According to G0W0@ωB97X-D3(BJ)//ωB97X-D3(BJ), gaseous GeCl3(NH2) (name: aminotrichlorogermane) has an IE of occupied level 1, numbered from the top with degenerate levels merged of 11.1 eV, an IE of occupied level 2, numbered from the top with degenerate levels merged of 11.9 eV, an IE of occupied level 3, numbered from the top with degenerate levels merged of 12.2 eV, an IE of occupied level 4, numbered from the top with degenerate levels merged of 12.6 eV, an IE of occupied level 5, numbered from the top with degenerate levels merged of 12.7 eV and an IE of occupied level 6, numbered from the top with degenerate levels merged of 14.4 eV. According to optB88-vdW//rev-vdW-DF2, Ti(CH3)Cl3 adsorbed on Si-terminated C54-TiSi2(111) precovered with 5.9 I per nm² (1.36 nm² cell) (remark: the layer has a lower arrangement that the search missed; a rough estimate, and no saddle; the path's top lies elsewhere) has a penetration barrier through the adlayer, relative to the gas-phase molecule of 0.57 eV. According to PBEsol on r2SCAN geometries, vacancy-mediated migration of manganese in dimolybdenum carbide (Pbcn) (replacing molybdenum, paired with a molybdenum vacancy, axes a < c < b, rich limits from the pure elements or spontaneous vacancy formation, competing compounds not considered) (remark: the same calculation in r2SCAN missed its lab check; a lower path may be missing; diffusion in real samples may be far faster) has a Mo-rich activation energy for diffusion via equilibrium vacancies of 5.51 eV and a C-rich activation energy for diffusion via equilibrium vacancies of 5.21 eV. According to r2SCAN with HSE06 band edges, the Be<sub>Dy</sub> defect in bixbyite dysprosium oxide (substitutional 8a site bonded to 6 O, mean bond length at the site 2.28 Å, chemical-potential limit that minimises the formation energy, μ_Be − μ_Be(elemental) = -4.85 eV, μ_Dy − μ_Dy(elemental) = -7.83 eV) (remark: the guest's 4f shell is frozen; not checked against measurements) has a formation energy at the VBM for charge state +3 of 1.13 eV, a formation energy at the VBM for charge state +2 of 1.86 eV, a formation energy at the VBM for charge state -1 of 5.14 eV and a formation energy (E<sub>F</sub> = E<sub>g</sub>/2) of 2.41 eV. According to r2SCAN+rVV10//rev-vdW-DF2, the reaction Mo((CH3)3CN)2(N(CH3)2)2* → Mo((CH3)3CN)(N(CH3)2)2* + (CH3)3CN* on Mo(321) precovered with 5.4 CH3 per nm² (1.67 nm² cell) (remark: the same calculation in rev-vdW-DF2 missed its lab check on clean surfaces' barriers; the layer rearranges into a higher form than its reference, and a lower one may exist; an adsorbed state may be short-lived; the barrier may be far too high, as the path may not begin at the reactant's lowest pose; the search may have missed a lower arrangement of the layer; no saddle was found on the path) has an energy of the highest point on the proposed path relative to the adsorbed reactant of 0.58 eV. According to HSE06 hybrid DFT, vacancy-compensated Y-doped Pca2₁ HfO<sub>2</sub> (Y on 12.5% of cation sites, vacancies on 3.12% of O sites) with the dopants filling adjacent cation planes normal to b in turn (σ = 0, Hf<sub>28</sub>Y<sub>4</sub>O<sub>62</sub> supercell) (remark: not checked against measurements) has an average high-frequency dielectric constant ε<sub>∞</sub> of 4.29. At the PBE0-D3(BJ) on r2SCAN+rVV10 geometries level, the reaction Si-O + HBr → Si-Br + H-O of one molecule with one Si-O bond in HfSiO<sub>4</sub> with an amorphous structure (representative scissile bond of 1.62 Å, attacked Si center 4-fold coordinated by O, departing O 2-fold by Si with a bond angle of 138°) (remark: barely checked against measurements; a learned potential made the glass; probably about 0.2 eV too low, to judge by coupled cluster on molecules; the search is unsure in glasses with a metal) shows a ΔE‡ (relative to the separated gas molecule and glass) of 2.01 eV and a ΔE‡ relative to the molecule's lowest minimum beside the bond of 1.87 eV. At the HISS level, the V<sub>P</sub> defect in cubic gallium phosphide (net magnetization 0 μB (q = +3), 1 μB (q = +2)) (remark: one charge is never the lowest (negative U)) shows a mass-weighted displacement ΔQ between charge states +3 and +2 of 4.05 amu^½ Å and a ΔR<sub>max</sub> between charge states +3 and +2 of 0.24 angstrom. At the r2SCAN meta-GGA level, cadmium selenide (P6<sub>3</sub>mc) (wurtzite, (0001)[2-1-10] shear, all other stress components relaxed) shows a τ<sub>true</sub> at shear strain γ = 1.4% of 0.18 GPa, a τ<sub>true</sub> at shear strain γ = 3.5% of 0.45 GPa, a τ<sub>true</sub> at shear strain γ = 7% of 0.88 GPa, a τ<sub>true</sub> at shear strain γ = 10.5% of 1.28 GPa, a τ<sub>true</sub> at shear strain γ = 14% of 1.63 GPa and a τ<sub>true</sub> at shear strain γ = 17.5% of 1.93 GPa. According to r2SCAN meta-GGA, an O atom (bonded to 3 In; 3.37 Å from the defect) at an O vacancy holding one H (charge -1; as H on metal; the missing O was bonded to 2 In and 1 Ga; nearest metals In at 1.6 Å, In at 2.1 Å, Ga at 2.4 Å, Zn at 3.6 Å and In at 3.9 Å) in amorphous In-Ga-Zn oxide (In:Ga:Zn = 10:1:1) (remark: such values missed their lab check; a learned potential made the glass; it may ionize in a larger cell; metals trap two of the electrons, and in HSE06 such forms are almost never as stable as charge +1) has a ¹⁷O NMR quadrupolar coupling parameter C_Q of 5.28 MHz and an EFG asymmetry parameter η of 0.63. At the RPBE on r2SCAN geometries level, vacancy-mediated migration of bismuth in copper dialuminide (I4/mcm) (Al-site species + V_Al pair, chemical-potential range cut off by elemental precipitation or spontaneous vacancies, stability against other compounds not imposed) (remark: the same calculation in r2SCAN missed its lab check; an upper bound; diffusion in real samples may be far faster) shows a Cu-rich activation energy for diffusion via equilibrium vacancies of 1.46 eV and an Al-rich activation energy for diffusion via equilibrium vacancies of 1.69 eV. According to r2SCAN meta-GGA, a nearest-neighbor H<sub>i</sub>–O<sub>i</sub> pair in polar orthorhombic hafnium oxide (Pca2<sub>1</sub>) (charge -3, C1 symmetry, atom: the defect's O, with 3 Hf, 4 O and 1 H as neighbours) has a largest eigenvalue of the on-site force-constant matrix (all other atoms held fixed) of 26.7 eV/Å², an on-site force constant along the intermediate principal axis (all other atoms fixed) of 21.6 eV/Å² and a smallest eigenvalue of the on-site force-constant matrix with all other atoms held fixed of 12.7 eV/Å². According to r2SCAN with half a core hole, an O atom (neighbours Ga at 1.90 Å (which has 4 O), Zn at 1.98 Å (4 O), Zn at 1.99 Å (4 O), Zn at 2.03 Å (4 O)) in amorphous Ga-Zn mixed oxide with a molar Ga-to-Zn ratio of 1:1 (pristine, quenched model 7, 1 eV broadening, energies calibrated against the measured ZnO peak) (remark: not checked against measurements; a learned potential made the glass) has a peak absorption cross section at the oxygen K edge (1st peak out of 2) of 1.43 Mb and an O K-edge XAS intensity at the top of peak 2 of 2 (as a cross section) of 1.11 Mb. According to HSE06 hybrid DFT, the Au<sub>Ga</sub> defect in ordered Ga<sub>0.875</sub>Al<sub>0.125</sub>As (F-43m) (ordered compound, not a random alloy, Wyckoff site 4a, 4 × As at d<sub>avg</sub> = 2.46 Å) (remark: spin-orbit coupling matters here, and is left out; may be too deep; less sure for a partly filled d or f shell) has a (−/2−) double acceptor level above the valence band of 0.89 eV and a (−/2−) double acceptor level below the conduction band of 0.59 eV. According to RPBE, the B<sub>Si</sub> defect in vanadium disilicide (P6<sub>2</sub>22) (remark: not checked against measurements) has a ΔE<sub>f</sub> relative to the most stable B site (Si-rich limit set by E<sub>f</sub> = 0 for a native defect) of 1.23 eV. At the r2SCAN on rescaled PBEsol geometries level, a free-standing 0.2 nm thick (111) film of Ni (Fm-3m) (1 atomic layer) shows a largest atomic moment, m<sub>max</sub> of 1.03 Bohr magnetons and a net total of the atom-resolved magnetic moments (1-atom cell) of 1.03 Bohr magnetons.